{"formula": "Si0.5Ge0.5(100) 2×1 with a single Cl bonded to each dimer atom", "case": "etch step Cl(g) → Cl (on its neighbour Si), with none of the surface's bonds parted (the first reaction of Cl• near the Ge-Si back bond of (*Si)2(*SiCl)GeCl), near the site: one Si atom starts bonded to Si at 2.35, Ge at 2.38, Ge at 2.40, Ge at 2.40 Å, 1.22 nm² cell", "xc": "rev-vdW-DF2//r2SCAN+rVV10", "remark": "not checked against measurements; one random arrangement of the alloy; without the halogen atom's spin-orbit coupling", "E_ads before reaction (negative = bound) [eV]": -0.44}
{"formula": "OH-terminated α-cristobalite SiO2(101) with 4.9 OH nm⁻² as single silanols", "case": "reaction In-O-H* + Sn(NMe2)4 → In-O-Sn(NMe2)3* + HNMe2 (next cycle's ligand exchange; following O-H* + InMe3 → O-InMe2* + CH4 and then O-InMe2* + H2O → O-InMe(OH)* + CH4 and then O-InMe(OH)* + H2O → O-In(OH)2* + CH4; the grafted In is bonded to one O and one OH of the surface), computational cell spanning 1.63 nm^2", "xc": "r2SCAN+rVV10", "remark": "not checked against measurements; the starting surface has a lower form", "adsorption energy E_ads of the reactant (negative = exothermic) [eV]": -2.29, "net energy change from isolated reactants to isolated products [eV]": -1.52, "ΔE_rxn (separated reactants → separated products, best site found) [eV]": -1.58, "reaction energy ΔEr before product desorption, referenced to the separated reactants [eV]": -2.32, "desorption energy of the gas-phase product [eV]": 0.79}
{"formula": "Si(110) with a monolayer of H (one on each outermost Si atom)", "case": "etch step H2O2(g) → H2O (near the surface, with no covalent bond to it) + O (on the site's own Si and its neighbour Si), with the surface's Si-Si (the named bond) parted (the first reaction of H2O2 near the Si-Si chain bond of (*Si)(*SiH)2Si(OH)), lateral cell size: 1.25 nm²", "xc": "HSE06-D3(BJ)//r2SCAN+rVV10", "remark": "not checked against measurements", "adsorption energy E_ads before reaction (negative = exothermic) [eV]": -0.35, "ΔE_rxn from isolated reactants to product [eV]": -4.99}
{"formula": "hydrogen-passivated Ge(100)-2×1 surface with one hydrogen atom on each dimer atom", "case": "etch step (*Ge)2(*GeH)GeBr + H2O(g) → (*Ge)2GeBr(OH) + *GeH2 (H2O breaking the Ge-Ge dimer bond), lateral cell size: 1.28 nm²", "xc": "r2SCAN+rVV10", "remark": "not checked against measurements", "adsorption energy E_ads before reaction (negative = exothermic) [eV]": -0.30, "ΔE_rxn from isolated reactants to product [eV]": -0.03}